Compound & Symmetry & Case & Theory & B_0 [GPa] \\
\hline
Nb3CaC3 & I4132, no. 214 & - & r2SCAN meta-GGA & 183 \\
Ga2BeSiN4 & Pc, no. 7 & - & r2SCAN meta-GGA & 215 \\
RuCoFe3Mn3Zr4 & P3m1, no. 156 & - & r2SCAN meta-GGA & 104 \\
Sn3V & P42/mnm, no. 136 & - & DFT (PBEsol) & 84 \\
Al2GaCoO6 & Cm, no. 8 & - & r2SCAN meta-GGA & 200 \\
Ti29N35 & I4/m, no. 87 & - & r2SCAN meta-GGA & 255 \\
Hf2Ge2SbTe & P4mm, no. 99 & - & r2SCAN meta-GGA & 102 \\
Al4FeMn & P4/mmm, no. 123 & spin polarisation off & r2SCAN meta-GGA & 159 \\
Bi2Rh & P31m, no. 157 & - & r2SCAN meta-GGA & 41 \\
LiCa3FeO6 & R-3c & - & r2SCAN meta-GGA & 123 \\
KHf2V3O12 & R-3c & - & r2SCAN meta-GGA & 93 \\
AlLaB4 & Pbam, no. 55 & - & r2SCAN meta-GGA & 164 \\
Mg4PoSe3 & R3m, no. 160 & - & r2SCAN+rVV10 & 45 \\
MgAl4GeN6 & P21 & - & r2SCAN meta-GGA & 194 \\
Al3CuPr & I4mm, no. 107 & - & r2SCAN meta-GGA & 89 \\
RbHf8Nb3N12 & P-6m2 & - & r2SCAN meta-GGA & 234 \\